First-principles data

According to PBE, RuNb2N3 in I4/mmm has a calculated band-gap energy of 0.00 eV.

At the PBE+D3 level, S$_5$SeSn$_3$ in P3m1 shows a calculated band-gap energy of 0.78 eV.

According to BLYP, GePt$_6$Si$_2$ in P$\bar{6}$2m (uniaxial [11$\bar{2}$0] strain of -3%, laterally clamped) has a calculated band-gap energy of 0.00 eV.

According to HSE06, an atomically thin sheet of S$_5$Sc$_2$Sn$_2$ has a calculated band-gap energy of 0.60 eV.

At the PBE level, a sheet of Hf4P2TeSe3Cl2 shows a calculated band-gap energy of 0.22 eV.

At the PBE+D3(BJ) level, monoclinic Mo₂ReS₆ in Cm shows a calculated band-gap energy of 0.00 eV.

At the HSE06@PBE level, Ba3ZrHf2O9 in P4/mmm shows a calculated band-gap energy of 5.23 eV.

According to BLYP, N$_3$Sc$_2$Y in I4/mmm (ε$_{biax}$ = -0.75% in the (110) plane) (remark: doubtful: so small a gap may close between the k-points) has a calculated band-gap energy of 0.04 eV.

According to PBEsol, ordered Sn$_{1.5}$Ge$_{0.5}$C in I$\bar{4}$m2 (uniaxially strained by -2% along [110]) has a calculated band-gap energy of 0.00 eV.

According to LDA, Mn$_2$MoRu$_4$Zr in R$\bar{3}$m has a calculated band-gap energy of 0.00 eV.

When unstrained Se (hexagonal, P3121) is measured, the band gap is 1.74 eV (300 K, direct). According to LDA, gray selenium (Se) (ε$_{biax}$ = -0.5% in the (0001) plane) has a calculated band-gap energy of 0.33 eV.

According to HSE03, ordered K$_{0.5}$Na$_{0.5}$NbO$_3$ in R3m has a calculated band-gap energy of 3.65 eV.

At the HSE06 level, ordered Sn$_{0.5}$Ge$_{0.25}$Si$_{0.25}$ in P3m1 (remark: doubtful: the step to a band edge, which was taken from another method's bands, may not hold here) shows a calculated band-gap energy of 0.00 eV.

At the PBEsol level, Cd$_3$SeTe$_2$ in Imm2 (ε$_{biax}$ = -0.75% in the (010) plane) shows a calculated band-gap energy of 0.48 eV.

At the r2SCAN level, AlAs$_2$Ga$_2$P in P3m1 shows a calculated band-gap energy of 1.55 eV.

At the PBE level, ClIn$_2$Sb in R$\bar{3}$m shows a calculated band-gap energy of 0.00 eV.

At the HSE06 level, an atomically thin sheet of AlGe$_2$S$_5$Sb (biaxially strained in plane by +1.6%) shows a calculated band-gap energy of 1.00 eV.

According to r2SCAN, CMoNNb in P3m1 (ε$_{biax}$ = +1.2% in the (0001) plane) has a calculated band-gap energy of 0.00 eV.

According to PBEsol, BiFeS$_3$ in R3m (external pressure of 8 GPa) has a calculated band-gap energy of 0.00 eV.

At the HSE03 level, As$_2$Ga$_5$NP$_2$ in R3m shows a calculated band-gap energy of 0.00 eV.

According to vdW-DF-cx, BiNaSe$_2$ in R$\bar{3}$m (keeping the AgBiSe$_2$ lattice) has a calculated band-gap energy of 0.94 eV.

At the LDA level, ordered Sn$_{0.125}$Ge$_{0.125}$Si$_{0.75}$ in P3m1 shows a calculated band-gap energy of 0.00 eV.

According to PBEsol, ZnN2 in I4/mmm has a calculated band-gap energy of 0.00 eV.

According to HSE06, ordered In$_{0.25}$Ga$_{0.75}$Te$_{0.5}$Se$_{0.5}$ in P3m1 (external pressure of 1 GPa) (remark: doubtful: the step to a band edge, which was taken from another method's bands, may not hold here) has a calculated band-gap energy of 0.55 eV.

At the GW (G0W0@PBE) level, GaB2PAs2 in P3m1 shows a calculated band-gap energy of 1.27 eV.

At the HSE06@PBE level, Au$_3$S$_2$TaTe$_2$ in Cmm2 (ε$_{biax}$ = -1.6% in the (010) plane) shows a calculated band-gap energy of 1.40 eV.

At the PBE0 level, ordered W$_{0.75}$Mo$_{0.25}$STe in P3m1 (ε$_{biax}$ = -1% in the (0001) plane) (remark: doubtful: the step to a band edge, which was taken from another method's bands, may not hold here) shows a calculated band-gap energy of 0.94 eV.

At the RPBE level, BiSb$_3$Se$_2$Te$_4$ in Cm (ε$_{biax}$ = +0.8% in the (001) plane) shows a calculated band-gap energy of 0.22 eV.

According to HSE06, PbSe$_2$Sn in R$\bar{3}$m has a calculated band-gap energy of 0.35 eV.

Experiment gives unstrained GaAs0.5Sb0.5 (alloy, F-43m) a band gap of 0.81 eV. According to r2SCAN, ordered GaAs$_{0.5}$Sb$_{0.5}$ in R3m (uniaxially strained by +4.5% along [0001]) has a calculated band-gap energy of 0.00 eV.

According to PBE0, P$_2$PbSi in R3m has a calculated band-gap energy of 1.38 eV.

At the r2SCAN level, titanium orthosilicate (TiSiO$_4$) in F$\bar{4}$3m (initial space group F$\bar{4}$3m) shows a calculated band-gap energy of 4.62 eV.